DFT results

According to r2SCAN+rVV10, Sr5As3 in P63/mcm has a ρ of 4.39 g/cm^3.

At the r2SCAN meta-GGA level, Y12Ru6Sn in Im-3 shows a ρ of 6.20 g/cm^3.